formula & symmetry & method & cell volume per atom [Å³ per atom] \\
\hline
Hf2Mo3Ge4 & P2_1/c, #14 & PBE & 16.7 \\